Calculated properties

Formula, Theory, Remark, Result
Σ3 (111̄)/(1̄1̄5)[11̄0] asymmetric tilt grain boundary in fcc Al, PBEsol, the same calculation in r2SCAN missed its lab check, specific grain boundary energy 0.422 J/m^2
55° (1̄1 7 4 1)/(3̄ 4 1̄ 6̄) asymmetric GB in hcp Ru, r2SCAN, not checked against measurements, interfacial energy of the grain boundary 2.19 J/m^2